DFT results

At the r2SCAN meta-GGA level, an O atom (bonded to 2 In and 1 Ga; 3.34 Å from the defect) at interstitial H (charge -1; as a hydroxyl; nearest metals Zn at 2.4 Å, Ga at 2.4 Å, Ga at 2.5 Å, In at 2.7 Å and Zn at 2.7 Å) in a-InGaZnO4 cooled at a rate of 270 × 10¹² K/s (remark: such values missed their lab check; a learned potential made the glass; the structure isn't a minimum in HSE06; it may ionize in a larger cell; metals trap two of the electrons, and in HSE06 such forms are almost never as stable as charge +1) shows an oxygen-17 quadrupolar coupling C_Q of 5.64 MHz and a quadrupole asymmetry parameter η of 0.56.